According to optB86b-vdW, Cd4MgBeS2Se4 (Cm) (remark: doubtful: it includes the strain energy of another functional's geometry) has an energy of mixing from Cd2BeSSe2 and Cd2MgSSe2 in the P3m1 structure of -1.235 meV/atom.